Simulation summary

Calculations on a free-standing 0.98 nm diameter [0001] nanowire of Al3Ir in P63/mmc (38 atoms per repeat, as Al28Ir10) with DFT (r2SCAN) (remark: not checked against measurements; partly reconstructed from the ideal cut; magnetic here, unlike the bulk, perhaps spuriously) yield an excess energy with respect to bulk at 0 K with metallic iridium as the reference for surplus atoms of 0.623 eV/atom and a 0 K surface excess energy per nominal area with a metallic Ir reservoir for off-stoichiometric atoms of 1.60 J/m2. With RPBE on rescaled r2SCAN geometries, we obtain for a free-standing 0.2 nm thick (11-20) film of Cu₂Al₃ in No. 164 (thickness of 1 atomic plane) (remark: not checked against measurements) an excess energy with respect to bulk at 0 K of 0.853 eV/atom and an excess energy per unit nominal surface area at 0 K of 0.93 J/m2. With DFT (r2SCAN), we obtain for a free-standing 1.05 nm diameter [110] nanowire of HfN in No. 225 (Hf₁₂N₁₂ per period, 24 atoms in total) (remark: not checked against measurements; magnetic here, unlike the bulk, perhaps spuriously) an excess energy with respect to bulk at 0 K of 0.676 eV/atom and an excess energy per unit nominal surface area at 0 K of 2.48 J/m2. Calculations on a free-standing 0.74 nm diameter [10-10] nanowire of Ni₂Al₃ in No. 164 (Al₁₄Ni₈ per period, 22 atoms in total) with DFT (r2SCAN) (remark: not checked against measurements; partly reconstructed from the ideal cut; a lower structure may have been missed) yield an excess energy with respect to bulk at 0 K with metallic aluminum as the reference for surplus atoms of 0.877 eV/atom and a 0 K surface excess energy per nominal area with a metallic Al reservoir for off-stoichiometric atoms of 1.92 J/m2. With RPBE on rescaled r2SCAN geometries, we obtain for a free-standing 1.05 nm thick (11-20) film of Pd₂Al₃ in No. 164 (5-layer slab) (remark: not checked against measurements) an excess energy with respect to bulk at 0 K of 0.229 eV/atom and an excess energy per unit nominal surface area at 0 K of 1.18 J/m2. Calculations on a free-standing 0.77 nm diameter [010] nanowire of Cu₃Al in No. 59 (repeat unit Al₅Cu₁₅ (20 atoms), axes chosen so that a is shorter than b) with RPBE on rescaled r2SCAN geometries (remark: not checked against measurements) yield an excess energy with respect to bulk at 0 K of 0.550 eV/atom and an excess energy per unit nominal surface area at 0 K of 1.35 J/m2.